First-principles data

| Formula | Symmetry | System | Theory | Remark | Result |
|---|---|---|---|---|---|
| SrAu2In | P63/mmc, #194 | neutral vacant gold site, 32-atom cell | DFT-r2SCAN | - | average DOS within approximately ±0.4 eV of the Fermi level 0.458 states/eV per atom |
| Hf3Zn2In | - | thin (101)-oriented layer, about 12 Å thick ({301} on the underlying tetragonal axes), with Cu for the outermost Zn | AM05 | - | calculated Eg 0.00 eV |
| CoPt3Ni2 | Cmmm, #65 | - | WC | doubtful: it includes the strain energy of another functional's geometry | formation energy per atom -0.08 eV/atom |
| Rb2Na2Pb4SbAs3 | Cm, #8 | - | PET-MAD-S 1.6 (machine-learned potential) | - | transverse wave speed cT in a polycrystalline solid 1.481 km s⁻¹; ΘD (elastic) 152.8 K |
| Sr3AlO | Pm-3m, #221 | - | DFT-PBEsol | - | νH 0.283; polycrystalline longitudinal sound velocity 4.346 km s⁻¹; transverse wave speed cT in a polycrystalline solid 2.390 km s⁻¹; ΘD (elastic) 265.5 K |
| AcPtI | - | neutral iodine on the platinum site in a sheet, 24-atom cell | DFT-HSE06 | doubtful | workfunction 4.41 eV |
| KLiTa2O6 | R3 | - | DFT (LDA) | doubtful: the cell is unstable against strain in DFT | bulk modulus 106 GPa |
| Ba4P2O | Cmce | (110) surface, 9.7 Å film | PET-MAD-S 1.6 (machine-learned potential) | - | γ_surf 0.62 J m-2 |
| Zr4MoC4 | I4/m | - | MACE-MPA-0 (machine-learned potential) | - | bulk modulus 225 GPa |
| (110) Sc3Pd2Cu surface | P4/mmm, #123 | 6.9 Å film | DFT-PBEsol | - | average DOS within approximately ±0.2 eV of the Fermi level 0.814 states/eV per atom |
| Ti5NbMo4Co2 | I4/mmm, #139 | - | DFT-r2SCAN | - | average DOS within approximately ±0.4 eV of the Fermi level 0.909 states/eV per atom; near-EF spin polarization 4.04 %; maximum local spin moment 1.277 μB; ΔH_mix relative to Ti3Mo2Co (P4/mmm) and Nb3Mo2Co (P4/mmm) -39.48 meV per atom |
| (11-20) LaPd2Ga surface | R-3m, #166 | 6.6 Å film | rev-vdW-DF2 | - | workfunction 3.67 eV |
| orthorhombic PtSi | Pnma, #62 | beryllium replacing platinum, 1 in 16 | DFT-PBEsol | doubtful | substitutional energy 2.04 eV |
| W3MoSSe7 | Pm | Bi substituting for Se (site 6 of 7), 1 in 14 | DFT (LDA) | doubtful: it includes the strain energy of another functional's geometry | substitutional energy 2.22 eV |
| Ga5AlP3Sb3 | Pmm2, #25 | neutral vacant gallium site (site 4 of 5), 24-atom cell | DD-RSH-CAM | doubtful | total magnetization of the cell 0.500 μB; maximum local spin moment 0.078 μB |
| Y2Mg3Si2 | P-1, #2 | - | DFT-PBEsol | - | calculated Eg 0.00 eV |
| (100) CuFeSb surface | P4/nmm, #129 | 5.8 Å film | DFT-HSE06 | - | average DOS within approximately ±0.2 eV of the Fermi level 0.266 states/eV per atom; near-EF spin polarization 14.89 %; maximum local spin moment 3.251 μB |
| Hf3S2Se2Te2 | C2, #5 | isolated sheet, 2 layers | HSE12s | - | electron affinity 4.92 eV |
| Ag9Zn2Al | P4/mmm | - | DFT-r2SCAN | - | average DOS within approximately ±0.4 eV of the Fermi level 0.275 states/eV per atom |
| (100) HfZr2N surface | Cmc21, #36 | 4.8 Å film | DFT-HSE06 | - | average DOS within approximately ±0.2 eV of the Fermi level 0.610 states/eV per atom |
| (10-10) MnFeSi surface | P-62m, #189 | 21.8 Å film | DFT-PBEsol | - | average DOS within approximately ±0.2 eV of the Fermi level 0.788 states/eV per atom; near-EF spin polarization 16.14 %; maximum local spin moment 3.153 μB |
| YScPd | Pnma | (001) surface, 16.6 Å film | WC | - | average DOS within approximately ±0.2 eV of the Fermi level 1.229 states/eV per atom |
| (001) TiVO4 surface | C2/m, #12 | 12.3 Å film | PET-OMat-S (machine-learned potential) | - | γ_surf 0.66 J m-2 |
| In2AlN3 | P3m1, #156 | neutral vacant indium site (site 2 of 4), 36-atom cell | DFT-r2SCAN | doubtful | maximum local spin moment 0.610 μB |
| NbW6Mo | Cmmm, #65 | tantalum replacing niobium, 1 in 4 | DFT-r2SCAN | - | a-axis lattice constant 6.356 Å; lattice constant b 9.001 Å; length of lattice vector c 4.499 Å; ⟨dNN⟩ (dopant site, 8-fold coordination) 2.761 Å; ΔV/V (per-atom volumes) 0.002 % |
| W2S2SeTe | Cm | sheet, 2 layers | HSE06+D3 | - | average nearest-neighbour interatomic distance 2.464 Å; geometric thickness (center to center of the outermost atoms) 10.19 Å; average interlayer spacing 6.716 Å |
| (110) Zr2Pd2AlSb surface | I-42d, #122 | 11.0 Å film | DFT-PBEsol | - | average nearest-neighbour interatomic distance 2.615 Å; film thickness measured between the outermost atomic centers 9.127 Å; separation of the closest pair of atoms 2.543 Å |
| Sr2TiRuO6 | Fm-3m, #225 | - | SevenNet-0 (machine-learned potential) | - | average volume per atom 12.4 A^3/atom |
| ZrCoGa | P-62m | (10-10) surface, 13.9 Å film | PET-MAD-S 1.6 (machine-learned potential) | - | γ_surf 2.05 J m-2 |
| Ni5AlSeS | Cmcm | - | mBEEF | - | average DOS within approximately ±0.4 eV of the Fermi level 0.496 states/eV per atom |
| CoCN2 | P63/mmc | neutral C-on-N antisite, 32-atom cell, from the pure elements | SevenNet-l3i5 (machine-learned potential) | - | ΔEf 1.44 eV |
| TaNb3Ru2 | Amm2, #38 | - | MACE-MPA-0 (machine-learned potential) | - | bulk modulus 240 GPa |